compound	space group	method	L* (CIELAB colour)	redness (a*)	b* (CIELAB color)	C*
ZrAl2Si	I4/mmm	r²SCAN	79	0.00	-3	3
Y3Pd2Sn4	#12	r²SCAN	74	1	-1	1
CrMn6Ge6	#191	r²SCAN	77	0.00	3	3
Ca2CuGa3	#8	r²SCAN	80	-4	0.00	4
SrCaNi8Sn4	#97	r²SCAN	69	2	3	3
La3RhGa3Ge2	#189	r²SCAN	78	2	1	2
Hf3TiPt2N	#71	r²SCAN	76	1	2	3
SrMgIrZn2	#123	r²SCAN	63	-2	-7	7
LiGdPt4	#216	r²SCAN	83	-2	9	9
Sc3Ga	Immm	r²SCAN	77	-1	2	3
LaSc2S3	#164	r²SCAN	76	11	52	53
Zr3Cu9Al2	#71	r²SCAN	79	2	5	6
Ti5Ga4	P63/mcm	r²SCAN	75	2	1	2
Ca2Sb	#129	r²SCAN+rVV10	64	2	-4	5
MgHfIrPt	#216	r²SCAN	71	15	11	18
Li2CaSn	Fm-3m	r²SCAN	72	-1	-3	3